BiSbAs<sub>2</sub> (R3m, No. 160), -1% uniaxial strain parallel to [1-100] | HSEsol | calculated band gap: 0.00 eV